Computed values

- ordered CuI0.5Br0.5 in I-42d, No. 122: r2SCAN+rVV10 calculated minimum vertical gap between the valence and conduction bands 1.29 eV, calculated energy gap including spin-orbit interaction 1.21 eV
- FeV2O6 in P1: HSE calculated minimum vertical gap between the valence and conduction bands 1.46 eV
- La2Cl5 in P21/m, No. 11: HSE calculated minimum vertical gap between the valence and conduction bands 1.35 eV
- SnMgCaF6 in P312, No. 149: HSE calculated minimum vertical gap between the valence and conduction bands 5.40 eV, calculated energy gap including spin-orbit interaction 5.30 eV, calculated smallest direct gap including spin–orbit coupling (SOC) 5.35 eV
- C11H18O4 in P-1, No. 2: r2SCAN+rVV10 calculated minimum vertical gap between the valence and conduction bands 5.25 eV
- Mn4CrF10 in R-3m: HSE calculated minimum vertical gap between the valence and conduction bands 2.93 eV
- CrSc2H6 in Fm-3m, No. 225: HSE calculated minimum vertical gap between the valence and conduction bands 1.49 eV, calculated energy gap including spin-orbit interaction 1.43 eV
- GaYS3 in Ama2, No. 40: GW (G0W0@r2SCAN) calculated minimum vertical gap between the valence and conduction bands 3.47 eV, quasiparticle residue at the top of the valence band 0.77, quasiparticle renormalization factor Z at the CBM 0.80, calculated energy gap including spin-orbit interaction 3.46 eV, calculated smallest direct gap including spin–orbit coupling (SOC) 3.46 eV
- SbB3O6 in C2, No. 5: HSE calculated minimum vertical gap between the valence and conduction bands 5.85 eV, calculated energy gap including spin-orbit interaction 5.29 eV, calculated smallest direct gap including spin–orbit coupling (SOC) 5.81 eV
- Sc2Se3 in P-31c, No. 163: HSE calculated minimum vertical gap between the valence and conduction bands 2.07 eV, calculated energy gap including spin-orbit interaction 1.64 eV, calculated smallest direct gap including spin–orbit coupling (SOC) 1.92 eV [lab value: Sc2Se3 (Fddd): band gap = 2.13 eV]
- Pu3FeRb2O12 in C2/m, No. 12: HSE calculated minimum vertical gap between the valence and conduction bands 2.16 eV
- PtPb2F8 in C2/m, No. 12: r²SCAN calculated minimum vertical gap between the valence and conduction bands 2.37 eV, calculated energy gap including spin-orbit interaction 2.04 eV
- PuCrIn2O8 in Cmmm, No. 65: HSE calculated minimum vertical gap between the valence and conduction bands 1.99 eV
- TaTiBa2S6 in R-3m, No. 166: HSE calculated minimum vertical gap between the valence and conduction bands 0.95 eV, calculated energy gap including spin-orbit interaction 0.52 eV, calculated smallest direct gap including spin–orbit coupling (SOC) 0.94 eV
- VTiBr6 in P-31m, No. 162: HSE calculated minimum vertical gap between the valence and conduction bands 1.45 eV
- CoSeO3·H2O in P21/c, No. 14: HSE calculated minimum vertical gap between the valence and conduction bands 4.70 eV